Calculated properties

Q: What does PBE+U give for NiLi3Na2F8 in C2/m?
A: The formation energy is -2.77 eV atom⁻¹.

Q: What does rev-vdW-DF2 give for CuP2VSe6 in C2?
A: The formation energy is -0.22 eV atom⁻¹.